Simulation summary

Within PBE+U, Cr2Rh2O7 (space group Fd-3m) is found to have an a of 9.601 angstrom.

Within GGA-PBEsol, Ge2Si5 (space group Cm) is found to have an a of 16.95 angstrom, a cell parameter along the b axis of 3.900 angstrom, a c lattice constant of 9.527 angstrom, a ρ_calc of 3.248 g/cc, a nearest-neighbor distance averaged over all atoms of 2.365 angstrom and a lattice parameter β (conventional cell) of 112.0 degrees.

Within GGA-PBEsol, KLiH2S2 (space group P-4m2) is found to have an a of 5.528 angstrom, a c lattice constant of 3.807 angstrom, a ρ_calc of 1.601 g/cc, a nearest-neighbor distance averaged over all atoms of 1.885 angstrom, a shortest K–neighbor distance in the first coordination shell of 2.941 angstrom and a maximum distance from K to its first-shell neighbors of 3.120 angstrom.

Within r²SCAN, AgCd2AlTe4 (space group Pmm2) is found to have an a of 4.526 angstrom, a cell parameter along the b axis of 9.099 angstrom, a c lattice constant of 6.453 angstrom, a ρ_calc of 5.437 g/cc and a nearest-neighbor distance averaged over all atoms of 2.690 angstrom.